SrZn2Ga2 (I4/mmm)
functional: r²SCAN
CIE L*: 76
color coordinate a*: -7
b*: -4
CIELAB chroma C*: 8

LaScZn3 (Cmcm)
functional: r²SCAN
La-5d N(E_F) per eV per La atom: 1.19
La-4f N(E_F) per eV per La atom: 0.14
Sc-3d N(E_F) per eV per Sc atom: 1.09
Zn-3d N(E_F) per eV per Zn atom: 0.012

Cs3Sn2GeBr9 (P-3m1)
functional: r²SCAN shifted to the HSE06 gap+SOC
refractive index n (λ → ∞): 2.72
ion-clamped dielectric constant: 7.38
optical constant n at 589 nm: 2.87
optical anisotropy Δn in the long-wavelength limit: 0.017
birefringence Δn at 589 nm: 0.028
optical absorption edge at 1 μm⁻¹ (direct transitions only): 0.46 eV

CaCrP2O7 (P-1)
functional: r²SCAN+U
normalized volume derivative of the magnetic moment, (V/M)(dM/dV): 0.07
bulk modulus under hydrostatic loading: 59.9 GPa

AgPd2AuO4 (P2/m)
functional: HSE
theoretical band-gap energy: 0.59 eV

Sr2SF2 (P-3m1)
functional: r²SCAN
bulk/shear modulus ratio: 1.78
v_l: 5.23 km s⁻¹
S-wave velocity V_S: 2.96 km s⁻¹
average sound speed v_avg: 3.29 km s⁻¹
Debye temperature: 357 K
κ_L,min: 0.82 W/mK

MnNi3 (Pmmm)
functional: r²SCAN
spontaneous magnetization: 1.45 T
spin polarisation P(E_F): -54 %
measured: MnNi3 (Cu3Au type, ordered, Pm-3m): saturation magnetisation = 1.11 T (annealed near 400 C, low temperature, approximate)

Hf2CBi (P6_3/mmc)
functional: r²SCAN
occupied Bi 6p band center relative to the Fermi level: -3.66 eV